Computed values

Q: What does WC give for a free-standing 2D crystal of PbO?
A: The ionization potential is 4.8 eV.

Task: estimate the HSE06@PBE result for a free-standing 2D crystal of WMo3SSe7 (remark: doubtful).
Answer: ionization potential 5.6 eV

Task: estimate the PBE+D3(BJ) result for a free-standing 2D crystal of Bi3SbTe6 (ε_biax = +1.5% in plane) (remark: doubtful).
Answer: ionization potential 4.5 eV

Q: What does PBE+D3(BJ) give for a free-standing 2D crystal of BiSbTe3 (ε_biax = +1.5% in plane)?
A: The ionization potential is 5.2 eV.

Task: estimate the PBE0@PBE result for a free-standing 2D crystal of MoS2 (in the MoSe2 lattice).
Answer: ionization potential 6.3 eV

Q: What does GGA-PBE give for a free-standing 2D crystal of MnBi2Te4?
A: The ionization potential is 4.6 eV.

Task: estimate the GGA-PBEsol result for a free-standing 2D crystal of SrSn3O4 (remark: doubtful).
Answer: ionization potential 5.3 eV

Q: What does GGA-PBE give for a free-standing 2D crystal of Mo2SeS3 (uniaxial ε = -1.2% along the shortest lattice translation) (remark: doubtful)?
A: The ionization potential is 5.5 eV.

Task: estimate the GGA-PBEsol result for a free-standing 2D crystal of Al2TeSe (in the Ga2TeSe lattice) (remark: doubtful).
Answer: ionization potential 5.5 eV

Q: What does GGA-PBEsol give for a free-standing 2D crystal of InGaSSe (remark: doubtful)?
A: The ionization potential is 5.9 eV.

Task: estimate the r2SCAN meta-GGA result for a sheet of HfSnSiGeTe8 (remark: doubtful).
Answer: ionization potential 4.9 eV

Q: What does HSEsol give for a free-standing 2D crystal of SnGeBi4Te8 (in-plane uniaxial ε = +2%, ⊥ shortest lattice translation) (remark: doubtful: the k-points may have missed a band edge, or a crossing of bands)?
A: The ionization potential is 5.5 eV.

Q: What does rSCAN give for a sheet of MoSSe (remark: doubtful)?
A: The ionization potential is 6.3 eV.

Task: estimate the MS2 result for a free-standing 2D crystal of SnSe (in the GeSe lattice).
Answer: ionization potential 4.2 eV

Q: What does HSE06@PBE give for a sheet of Bi2Sb2S3Te2Se (remark: doubtful)?
A: The ionization potential is 5.4 eV.

Q: What does GGA-PBE give for a free-standing 2D crystal of InGaS2 (in-plane uniaxial ε = +1.5%, ⊥ shortest lattice translation) (remark: doubtful)?
A: The ionization potential is 6.1 eV.

Q: What does PW91 give for a free-standing 2D crystal of ScInSe2Te (remark: doubtful)?
A: The ionization potential is 5.1 eV.

Q: What does GGA-PBE give for a free-standing 2D crystal of SnSb2Te4 (ε_biax = +2.4% in plane)?
A: The ionization potential is 5.1 eV.

Task: estimate the HSE06@PBE result for a free-standing 2D crystal of ZnSeO4.
Answer: ionization potential 9.4 eV

Q: What does GGA-PBEsol give for a free-standing 2D crystal of CrI3 (ε_biax = +0.75% in plane)?
A: The ionization potential is 5.7 eV.

Task: estimate the PBE+D3(BJ) result for a sheet of SnS2 (+1.5% biaxial strain in its plane).
Answer: ionization potential 6.9 eV

Q: What does rVV10 give for a free-standing 2D crystal of GeSb2Se2Te2 (remark: doubtful)?
A: The ionization potential is 5.9 eV.

Task: estimate the GGA-PBE result for a sheet of SnSSe (+1.6% biaxial strain in its plane) (remark: doubtful).
Answer: ionization potential 6.8 eV

Task: estimate the PW91 result for a free-standing 2D crystal of SnZnSSe (in-plane uniaxial ε = -1%, ⊥ shortest lattice translation) (remark: doubtful).
Answer: ionization potential 4.9 eV